Simulation summary

Q: What does ωB97M-V/SMD//B3LYP-D4 give for the aqueous cleavage of the Sn-O bond of Sn(CH3)2(OH)-OSn(OH)2CH3 (a cluster model of a tin-oxo resist) by acid hydrolysis with H3O⁺ (1 M etchant, +3 explicit H2O, hydrolytic cleavage) (remark: this method missed its lab check; no saddle was found, so a constrained structure stands in for it; includes the metal's uptake of water; the metal may hold too few waters; forms with a further bridge, which can be much lower, were left out)?
A: The electronic energy of the transition state relative to the separated reactants (Sn-O breaks) is -68.3 kJ/mol.